Calculated properties

amorphous Ti72C18N10 (a-Ti72C18N10), structure obtained by quenching the liquid / DFT (PBEsol) (remark: a learned potential made the glass) / typical distance from N to the nearest N: 3.26 Å / typical distance from N to the nearest C: 3.02 Å / typical distance from N to the nearest Ti: 2.01 Å / typical distance from C to the nearest C: 3.08 Å / typical distance from C to the nearest Ti: 2.06 Å / typical distance from Ti to the nearest Ti: 2.67 Å